Computed values

We ran r2SCAN on LaHf₂F₁₁ (#72) (evaluated at temperature T = 300 K) and found that its third-order anharmonic force in classically sampled thermal configurations as a percent of the harmonic force is 17, its four-phonon scattering as a percentage of all scattering of heat-carrying phonons is 24 and its coherences' conductivity κ_C as a percentage of total lattice thermal conductivity is 46.

When BaMnAsF (#129) is calculated with r2SCAN, the average on-site force constant of Ba is 92 N/m, the average on-site force constant of Mn is 99 N/m, the average on-site force constant of As is 109 N/m and the average on-site force constant of F is 61 N/m.

When zinc(II) oxide (ZnO) (#160) is calculated with r2SCAN, the Kurtz–Perry effective second-harmonic generation coefficient d_KP is 12.4 pm/V, the largest second-harmonic generation d coefficient for all-parallel polarisations is 23.8 pm/V and the Miller's delta is 0.310 pm/V.

When α-strontium orthophosphate is calculated with r2SCAN, the sum of the elastic compliance constants s11 and s12 at 0 K is 5.30 1/TPa, the s13(0 K) is -1.44 1/TPa and the s33(0 K) is 5.99 1/TPa.